First-principles data

Within r²SCAN, diffusion of the pair of substitutional P and a vacancy on Al sites along the (112)[1-10] symmetric tilt grain boundary in θ-CuAl2 (remark: not checked against measurements) is found to have a segregation energy relative to the same defect in bulk CuAl2 (negative = favourable) of -0.94 eV.